Simulation summary

a-InGaZnO4 obtained at a quenching rate of 270 K ps⁻¹, O atom (bonded to 3 In; 2.77 Å from the defect) at an O vacancy holding two H (charge +2; as one H on metal and a hydroxyl; the missing O was bonded to 2 In and 2 Zn; nearest metals Zn at 1.7 Å, Zn at 1.9 Å, In at 2.9 Å, In at 3.4 Å and Ga at 3.5 Å) / r²SCAN (remark: such values missed their lab check; a learned potential made the glass; includes a lasting rearrangement of the glass) / quadrupole coupling C_Q of ¹⁷O 6.62 MHz / field-gradient asymmetry η 0.52